Computed values

When CsZn2Br5 (space group P2_1/m) is calculated with r2SCAN+rVV10 shifted to the HSE06 gap, the onset of direct absorption at 1 per μm is 4.59 eV, the theoretical onset above band gap is 0.08 eV, the onset of direct absorption at 10 per μm is 5.21 eV, the direct absorption at 589 nm is 0.00 per μm and the efficiency of an ideal solar cell 0.5 μm thick by direct absorption is 0.0 %.
We ran r2SCAN+U+rVV10 shifted to the HSE06 gap on Na2PbVBr6 (space group R3) and found that its onset of direct absorption at 1 per μm is 3.61 eV, its theoretical onset above band gap is 0.22 eV, its onset of direct absorption at 10 per μm is 4.38 eV, its direct absorption at 589 nm is 0.00 per μm and its efficiency of an ideal solar cell 0.5 μm thick by direct absorption is 0.8 %.
We ran r2SCAN shifted to the HSE06 gap on Li2Pt(OH)6 (space group P2_1/c) and found that its onset of direct absorption at 1 per μm is 4.81 eV, its theoretical onset above band gap is 0.25 eV, its onset of direct absorption at 10 per μm is 6.17 eV, its direct absorption at 589 nm is 0.00 per μm and its efficiency of an ideal solar cell 0.5 μm thick by direct absorption is 0.0 %.
We ran r2SCAN+rVV10 shifted to the HSE06 gap on C17H18Br2N2O (space group C2/c) and found that its onset of direct absorption at 1 per μm is 2.97 eV, its theoretical onset above band gap is 0.06 eV, its onset of direct absorption at 10 per μm is 3.08 eV, its direct absorption at 589 nm is 0.00 per μm and its efficiency of an ideal solar cell 0.5 μm thick by direct absorption is 4.6 %.
When Eu(OH)2Cl (space group P2_1/m) is calculated with r2SCAN shifted to the HSE06 gap, the onset of direct absorption at 1 per μm is 2.88 eV, the theoretical onset above band gap is 0.06 eV, the onset of direct absorption at 10 per μm is 3.01 eV, the direct absorption at 589 nm is 0.00 per μm and the efficiency of an ideal solar cell 0.5 μm thick by direct absorption is 5.9 %.
We ran r2SCAN+rVV10 shifted to the HSE06 gap on FrCmS2 (space group R-3m) and found that its onset of direct absorption at 1 per μm is 3.05 eV, its theoretical onset above band gap is 0.15 eV, its onset of direct absorption at 10 per μm is 3.47 eV, its direct absorption at 589 nm is 0.00 per μm and its efficiency of an ideal solar cell 0.5 μm thick by direct absorption is 4.1 %.
We ran r2SCAN+rVV10 shifted to the HSE06 gap on NaLi2IBr2 (space group Cmc21) and found that its onset of direct absorption at 1 per μm is 5.42 eV, its theoretical onset above band gap is 0.06 eV, its onset of direct absorption at 10 per μm is 6.10 eV, its direct absorption at 589 nm is 0.00 per μm and its efficiency of an ideal solar cell 0.5 μm thick by direct absorption is 0.0 %.
When double perovskite La2ZnTiO6 is calculated with r2SCAN shifted to the HSE06 gap, the onset of direct absorption at 1 per μm is 4.80 eV, the theoretical onset above band gap is 0.11 eV, the onset of direct absorption at 10 per μm is 5.01 eV, the direct absorption at 589 nm is 0.00 per μm and the efficiency of an ideal solar cell 0.5 μm thick by direct absorption is 0.0 %.
When Rb3Ag3MgCl8 (space group R-3m) is calculated with r2SCAN+rVV10 shifted to the HSE06 gap, the onset of direct absorption at 1 per μm is 5.17 eV, the theoretical onset above band gap is 0.86 eV, the onset of direct absorption at 10 per μm is 6.20 eV, the direct absorption at 589 nm is 0.00 per μm and the efficiency of an ideal solar cell 0.5 μm thick by direct absorption is 0.0 %.
When KAsClF3 (space group P-1) is calculated with r2SCAN shifted to the HSE06 gap, the onset of direct absorption at 1 per μm is 5.89 eV, the theoretical onset above band gap is 0.12 eV, the onset of direct absorption at 10 per μm is 5.89 eV, the direct absorption at 589 nm is 0.00 per μm and the efficiency of an ideal solar cell 0.5 μm thick by direct absorption is 0.0 %.
We ran r2SCAN shifted to the HSE06 gap on Y(OH)Se (space group P2_1/m) and found that its onset of direct absorption at 1 per μm is 3.88 eV, its theoretical onset above band gap is 0.81 eV, its onset of direct absorption at 10 per μm is 4.19 eV, its direct absorption at 589 nm is 0.00 per μm and its efficiency of an ideal solar cell 0.5 μm thick by direct absorption is 0.1 %.
When C16H16ClMnN2O3 (space group P2_1) is calculated with r2SCAN+rVV10 shifted to the HSE06 gap, the onset of direct absorption at 1 per μm is 3.04 eV, the theoretical onset above band gap is 0.00 eV, the onset of direct absorption at 10 per μm is 4.19 eV, the direct absorption at 589 nm is 0.00 per μm and the efficiency of an ideal solar cell 0.5 μm thick by direct absorption is 1.8 %.
We ran r2SCAN+rVV10 shifted to the HSE06 gap on C8H10O8P2U (space group P2_1/c) and found that its onset of direct absorption at 1 per μm is 3.50 eV, its theoretical onset above band gap is 0.47 eV, its onset of direct absorption at 10 per μm is 5.02 eV, its direct absorption at 589 nm is 0.00 per μm and its efficiency of an ideal solar cell 0.5 μm thick by direct absorption is 1.3 %.
We ran r2SCAN shifted to the HSE06 gap on CaMg2F6 (space group C2/m) and found that its onset of direct absorption at 1 per μm is 9.44 eV, its theoretical onset above band gap is 0.09 eV, its onset of direct absorption at 10 per μm is 10.02 eV, its direct absorption at 589 nm is 0.00 per μm and its efficiency of an ideal solar cell 0.5 μm thick by direct absorption is 0.0 %.
We ran r2SCAN shifted to the HSE06 gap on Na2Tm2B2TeO10 (space group P2_1/c) (remark: 4f levels left out) and found that its onset of direct absorption at 1 per μm is 5.58 eV, its theoretical onset above band gap is 0.50 eV, its onset of direct absorption at 10 per μm is 5.97 eV, its direct absorption at 589 nm is 0.00 per μm and its efficiency of an ideal solar cell 0.5 μm thick by direct absorption is 0.0 %.
When KPb2P5O15 (space group Pc) is calculated with r2SCAN shifted to the HSE06 gap, the onset of direct absorption at 1 per μm is 6.02 eV, the theoretical onset above band gap is 0.24 eV, the onset of direct absorption at 10 per μm is 6.37 eV, the direct absorption at 589 nm is 0.00 per μm and the efficiency of an ideal solar cell 0.5 μm thick by direct absorption is 0.0 %.
We ran r2SCAN+rVV10 shifted to the HSE06 gap on C3H4Cl2CuN2S (space group P2_1/c) and found that its onset of direct absorption at 1 per μm is 3.42 eV, its theoretical onset above band gap is 0.07 eV, its onset of direct absorption at 10 per μm is 4.64 eV, its direct absorption at 589 nm is 0.00 per μm and its efficiency of an ideal solar cell 0.5 μm thick by direct absorption is 1.3 %.
We ran r2SCAN shifted to the HSE06 gap on NaMgAlH6 (space group P42nm) and found that its onset of direct absorption at 1 per μm is 4.57 eV, its theoretical onset above band gap is 0.70 eV, its onset of direct absorption at 10 per μm is 5.27 eV, its direct absorption at 589 nm is 0.00 per μm and its efficiency of an ideal solar cell 0.5 μm thick by direct absorption is 0.0 %.
We ran r2SCAN+rVV10 shifted to the HSE06 gap on C8H18N2O9 (space group P2/c) and found that its onset of direct absorption at 1 per μm is 6.89 eV, its theoretical onset above band gap is 0.17 eV, its onset of direct absorption at 10 per μm is 7.66 eV, its direct absorption at 589 nm is 0.00 per μm and its efficiency of an ideal solar cell 0.5 μm thick by direct absorption is 0.0 %.
When BaGeB2S6 (space group P1) is calculated with r2SCAN shifted to the HSE06 gap, the onset of direct absorption at 1 per μm is 3.76 eV, the theoretical onset above band gap is 0.18 eV, the onset of direct absorption at 10 per μm is 3.88 eV, the direct absorption at 589 nm is 0.00 per μm and the efficiency of an ideal solar cell 0.5 μm thick by direct absorption is 0.4 %.
We ran r2SCAN+rVV10 shifted to the HSE06 gap on Ca(SH)Cl (space group C2/m) and found that its onset of direct absorption at 1 per μm is 5.61 eV, its theoretical onset above band gap is 0.59 eV, its onset of direct absorption at 10 per μm is 5.92 eV, its direct absorption at 589 nm is 0.00 per μm and its efficiency of an ideal solar cell 0.5 μm thick by direct absorption is 0.0 %.
We ran r2SCAN+rVV10 shifted to the HSE06 gap on Tl3PaBr7 (space group Cm) and found that its onset of direct absorption at 1 per μm is 4.29 eV, its theoretical onset above band gap is 1.19 eV, its onset of direct absorption at 10 per μm is 5.29 eV, its direct absorption at 589 nm is 0.00 per μm and its efficiency of an ideal solar cell 0.5 μm thick by direct absorption is 0.7 %.
We ran r2SCAN+rVV10 shifted to the HSE06 gap on Cs3Tl2I3Br2 (space group I4/mmm) and found that its onset of direct absorption at 1 per μm is 4.17 eV, its theoretical onset above band gap is 0.49 eV, its onset of direct absorption at 10 per μm is 4.45 eV, its direct absorption at 589 nm is 0.00 per μm and its efficiency of an ideal solar cell 0.5 μm thick by direct absorption is 0.0 %.
We ran r2SCAN+rVV10 shifted to the HSE06 gap on Tl3ErBr6 (space group C2) (remark: 4f levels left out) and found that its onset of direct absorption at 1 per μm is 4.24 eV, its theoretical onset above band gap is 0.37 eV, its onset of direct absorption at 10 per μm is 4.44 eV, its direct absorption at 589 nm is 0.00 per μm and its efficiency of an ideal solar cell 0.5 μm thick by direct absorption is 0.0 %.